Calculations on Ga replacing Si (Ga_{Si}) in tetragonal Ag2ZnSiTe4 (space group I-42m, no. 121) (site fraction 1/5) with r2SCAN+SOC (remark: doubtful) yield a substitution energy of -0.86 eV.

With PET-OMat-S (machine-learned potential), we obtain for a tetragonal SrCo2GeP(100) slab (space group I4mm, no. 107) (d_slab = 3.8 Å) a surface energy of 1.16 J m-2.

With DFT (r2SCAN), we obtain for monoclinic FeCo6Pd2 (space group C2/m, no. 12) a net spin moment of 1.64 μB per atom.

With hybrid DFT (HSE06), we obtain for a neutral Al antisite on the Hf site (Al_{Hf}) in rhombohedral Hf2RuAl3 (space group R-3m, no. 166) (24-site supercell, all Δμ = 0 relative to the elemental phases) (remark: doubtful: it includes the strain energy of another functional's geometry) an E_form of 0.83 eV.

With EAM (force field), we obtain for a tetragonal Ti2Al3(110) slab (space group P4/m, no. 83) (d_slab = 4.4 Å) a surface energy of 1.57 J m-2.

With DFT (PBEsol), we obtain for Sn replacing Al (Sn_{Al}) in rhombohedral Nb2Cr3Al (space group R-3m, no. 166) (site fraction 1/4) a substitution energy of 1.08 eV.

With hybrid DFT (HSE06), we obtain for a (010) thin film of FeCo5 (~10 Å thick, outermost Co replaced by Ni) a near-Fermi-level density of states (DOS, window half-width ≈ 0.2 eV) of 0.325 states/eV per atom, an electron spin polarization in an energy window around EF of -58.40 % and a maximum local spin moment of 3.212 μ_B.

Calculations on tetragonal SrYSe2F (space group P4/nmm, no. 129) with hybrid DFT (HSE06) yield an average volume per atom of 24.3 A^3/atom.

Calculations on a tetragonal AgSnBi(100) slab (space group I4mm, no. 107) (d_slab = 8.4 Å) with DFT (PBEsol) yield a surface energy of 0.56 J m-2.

Calculations on a neutral Zr vacancy (V_{Zr}) (4-fold site) in monoclinic Zr2TiN2 (space group C2/m, no. 12) (30 atoms/cell) with HISS yield a near-Fermi-level density of states (DOS, window half-width ≈ 0.4 eV) of 0.299 states/eV per atom.

With WC, we obtain for neutral interstitial C (C_{i}) in tetragonal Si7C (space group I-42m, no. 121) (supercell of 32 atoms, under silicon-rich conditions) (remark: doubtful: it includes the strain energy of another functional's geometry) an E_form of 2.10 eV.

With DFT (PBEsol), we obtain for a trigonal La2Pt3PdSn2(11-20) slab (space group P3m1, no. 156) (d_slab = 11.5 Å) a surface energy of 1.18 J m-2.

Calculations on a tetragonal Ir3PtAl4(110) slab (space group P4/mmm, no. 123) (d_slab = 6.2 Å) with r2SCAN+SOC yield a near-Fermi-level density of states (DOS, window half-width ≈ 0.2 eV) of 0.537 states/eV per atom.

Calculations on a monoclinic AgAuCuSn(010) slab (space group P21/m, no. 11) (d_slab = 9.0 Å) with r2SCAN+SOC yield a calculated band gap of 0.00 eV.

With DFT (r2SCAN), we obtain for a rhombohedral TiTaNb2C3(11-20) slab (space group R3m, no. 160) (d_slab = 7.8 Å) an E_vac − EF of 3.57 eV.

Calculations on Au substituting for Pd in V7Pd (space group I4/mmm) (1 in 4) with r2SCAN+rVV10 yield a substitution energy of 0.34 eV.